With HSE06, we obtain for Ag in an interstitial position (Ag<sub>i</sub>) in ordered Ga<sub>0.125</sub>Al<sub>0.875</sub>N (Cm, #8) (an ordered alloy) (remark: a lower state may be missing; this method missed its lab check on levels) an emission width at 300 K (electron capture at charge +2) of 0.53 eV.
Calculations on an Au dopant on a B site (AuB) in Al<sub>7</sub>BN<sub>8</sub> (Cm, #8) (an ordered alloy) with HSE06 yield an emission width at 300 K (electron capture at charge -1) of 0.58 eV.